DFT results

compound	space group	case	method	remark	result
C3 La2 Mo1 W1	No. 8	-	r2SCAN	-	lattice parameter a 12.51 Å; unit-cell edge length b 3.461 Å; c lattice constant 6.012 Å; mass density 8.521 g/cc; mean nearest-neighbour distance 2.217 Å; conventional unit-cell parameter β 117.3 °
Ag2 Bi1 Ca4 S8 Sb1	No. 12	-	PBEsol	doubtful	electron band mass 0.31 m0
LuBi2O4At	P4/mmm	Sn substituting for Bi, 1 in 8	r2SCAN+rVV10	doubtful: it includes the strain energy of another functional's geometry	substitution energy E_sub 0.47 eV
Ga4AlSb5	I-4m2	-	HSE06	-	volume 29.0 Å³ per atom
Sb4 Sc5 Se1	No. 71	neutral Sb-on-Sc antisite defect (Sb_Sc) (site 2 of 3), 30-atom supercell, referenced to the pure elements	r2SCAN	-	E_form 3.61 eV
Y2RuAgC	P4/mmm	Cd substituting for Ag, 1 in 6	r2SCAN+SOC	-	density of electronic states g(E) within roughly 0.4 eV on either side of the Fermi level 0.419 states/eV per atom
(010) N2 Te3 Y4 surface	No. 12	6.1 Å thick film	HSEsol	-	CBM depth below vacuum 3.07 eV
(111) Mo1 O2 surface	No. 225	8.5 Å thick film	TASK	-	calculated band gap 0.91 eV
As2 La2 Pt1	No. 194	-	PBEsol	-	density of electronic states g(E) within roughly 0.2 eV on either side of the Fermi level 0.211 states/eV per atom; G_VRH 41.39 GPa; E_VRH 108.4 GPa; C11 159.1 GPa; C12 88.35 GPa; C13 63.22 GPa
Bi12 I1 S23	No. 8	-	r2SCAN+D4	-	largest local magnetic moment (spin contribution) 0.377 Bohr magnetons
scheelite-type LiBiF4	-	-	PBEsol+D3(BJ)	doubtful: it includes the strain energy of another functional's geometry	E_form -2.62 eV per atom
Mo1 S3 Te1 W1	No. 160	-	PBEsol+DMFT	-	largest lasting magnetic moment of any d shell in the paramagnetic regime 0.045 Bohr magnetons; largest instantaneous d-shell moment m_inst 1.758 Bohr magnetons
MgAgF4	P21/c	(001) surface, 10.8 Å film	HSE06	-	calculated band gap 0.00 eV
Mo2S2SeTe	-	sheet	LDA	doubtful	E_vac − E_VBM 5.22 eV
Ca2Zn3Ga4Sn	P-4m2	neutral Ga vacancy (site 2 of 3), 30-atom cell	MVS	-	density of electronic states g(E) within roughly 0.4 eV on either side of the Fermi level 0.239 states/eV per atom
Pt3In	P63/mmc	(0001) surface, 6.9 Å film	r2SCAN	-	workfunction 5.13 eV
Hf1 N4 Ti4 Zr3	No. 6	neutral Zr interstitial (Zr_i), cell size N_atoms = 24	WC	doubtful: the average over energy may be far from the value at the Fermi level itself, and can even change the other way	density of electronic states g(E) within roughly 0.4 eV on either side of the Fermi level 0.538 states/eV per atom
BaZnCl4	Pbcn	-	HSE06	-	calculated largest gap near E_F 6.216 eV; calculated energy gap between occupied and unoccupied states 6.216 eV
Cl1 Er1 H1	No. 166	-	rVV10	-	E_form -1.63 eV per atom
Fe3Co2Pt4Ni	Pmm2	(110) surface, 8.6 Å film	r2SCAN	-	workfunction 4.94 eV
Ru5Rh3Co4	P3m1	Pt substituting for Rh (site 3 of 3), 16.7% Pt	PBEsol	-	density of electronic states g(E) within roughly 0.4 eV on either side of the Fermi level 1.064 states/eV per atom; spin polarization near the Fermi level -10.85 %; cell spin magnetic moment 11.99 Bohr magnetons; largest local magnetic moment (spin contribution) 1.796 Bohr magnetons
Ca3 Ga2 Pt4	No. 12	-	PBEsol	-	lowest optical phonon frequency at Γ (imaginary shown as negative) 53.84 cm-1
Sc7 Y3	-	(100)-oriented slab, approximately 8 Å thick, {110} in cubic notation, with hafnium replacing the outermost scandium	r2SCAN	-	density of electronic states g(E) within roughly 0.2 eV on either side of the Fermi level 1.599 states/eV per atom
As1 Sb3 Sc6 Se2	No. 12	neutral Sb-on-Se antisite defect (Sb_Se), 36-atom supercell, referenced to the pure elements	LDA	doubtful: it includes the strain energy of another functional's geometry	E_form 1.25 eV